Simulation summary

Formula	Case	Method	Remark	Result
otherwise H-terminated AlN(0001)	reaction GaCH3(g) + NH2* → NH(GaH(CH3))* (insertion in a surface bond) at a surface Al atom, H on three top atoms in four, a neighbouring Al bears H, 1.00 nm² cell	RPBE//r²SCAN+rVV10	not checked against measurements; the surface rearranged as it relaxed	reaction energy with the separated reactants as the zero of energy, to the product -1.32 eV
H-transfer step from adsorbed CHCCHC to the Co(0001) surface, CHCCHC* → CCHCC* + H*	-	RPBE//rev-vdW-DF2	not checked against measurements	reaction energy with each species adsorbed separately 0.41 eV
transfer of one H atom from adsorbed cyclo[CH(CH2CH3)CH2CH2CH2CH2] to the surface, giving cyclo[C(CH2CH3)CH2CH2CH2CH2]*, on the silicon-terminated (111) facet of CoSi2	-	rev-vdW-DF2	not checked against measurements	reaction energy with each species adsorbed separately 0.04 eV
the reaction WCl4* → WCl3* + Cl* on W(110)	-	r²SCAN+rVV10//rev-vdW-DF2	this method puts whole depositions too far uphill	reaction energy with each species adsorbed separately -0.58 eV